{"formula": "Cr₂YO₆", "sg": "No. 162", "xc": "r2SCAN+U", "maximum ρλ over the transport axes [×10⁻¹⁶ Ω m²]": 66.9, "current spin polarization [%]": 100}
{"formula": "Ga₂Cu₁₃", "sg": "No. 2", "xc": "r2SCAN meta-GGA", "maximum ρλ over the transport axes [×10⁻¹⁶ Ω m²]": 9.56}